DFT results

indium monoiodide (InI) in #63
functional: r2SCAN+rVV10
energy spacing of the two uppermost valence bands: 0.79 eV

KNa2PrCl6 in #146
functional: r2SCAN+rVV10
electron effective mass in the ab plane: 8.9 m_e
electron effective mass me* along the c direction: 16 m_e

PdSi64 in #215
functional: r2SCAN with spin–orbit coupling
spin-orbit split-off energy: 0.041 eV
valence-band spin splitting: 0.00 meV
conduction-band spin splitting: 0.00 meV

Cs2PaUS6 in Fm-3m
functional: r2SCAN+rVV10 shifted to the HSE06 gap
long-wavelength limit of the optical refractive index n∞: 2.74
clamped-ion dielectric permittivity ε(∞): 7.50
n at 589 nm: 3.20
photon energy hν at the 1 per micron onset of direct absorption: 1.63 eV
theoretical absorption onset energy minus bandgap: 0.03 eV
photon energy hν at the 10 per micron onset of direct absorption: 1.75 eV

Sr2BiFeO6 in I4/m
functional: r2SCAN+U
energy separation to the next valence band of the same spin: 0.44 eV

Zr4CuGa in #124
functional: r2SCAN
mass density: 6.96 g/cm^3

CH7N9 in #14
functional: r2SCAN+rVV10
theoretical energy band gap: 4.91 eV

Mg10AuBi4 in #87
functional: r2SCAN+rVV10
Mg–Au nearest-neighbor distance: 2.68 angstrom
Mg–Bi nearest-neighbor distance: 2.96 angstrom